Calculated properties

bare (110) face of RuAl, Cl atom (bonded to Nb, and to Ru of the surface; one of 4 alike) of intact adsorbed NbCl5, surface coverage 1.00 nm⁻² by r2SCAN+rVV10 (remark: at best metastable, as a reacted form is lower) => Cl–Nb bond length 2.44 Å, adsorbate–surface Cl–Ru bond length 2.39 Å, vertical distance above the highest heavy atom of the adsorbate-free surface 2.5 Å